First-principles data

[r2SCAN+rVV10] GaSnSe [R-3m]: ε′(633 nm) = 11, imaginary part of the dielectric function at 633 nm = 5.0
[DFT (r2SCAN)] orthorhombic Fe₂CoSi [Pmmm, no. 47]: ε′(633 nm) = 0.13, imaginary part of the dielectric function at 633 nm = 23